Simulation summary

| Compound | System | Functional | Remark | co-adsorption energy of the two reactant molecules (negative if bound) [eV] | Reaction energy ΔEr (free reactants → free products) [eV] | Energy of the adsorbed products relative to the separated reactants [eV] | E(both gaseous products desorbed) − E(both adsorbed) [eV] |
|---|---|---|---|---|---|---|---|
| a-SiO₂ (1.4 free OH nm⁻²) | etch step (*O)3Si(OH) + HF(g) + H2O(g) → (*O)3SiF + H2O(g) + H2O(g) (HF replacing OH, with H2O as the proton's relay), initial d(Si-O) = 1.62, 1.63, 1.65, 1.66 Å at the reacting Si, 1.62 Å bond broken, cell area 1.45 nm² | HSE06-D3(BJ)//r2SCAN+rVV10 with a CCSD(T) cluster correction | not checked against measurements; one patch of a glass that a learned potential made; one site of one small amorphous model; the surface is metastable, as it has a lower form | -1.15 | -0.39 | -1.05 | 0.66 |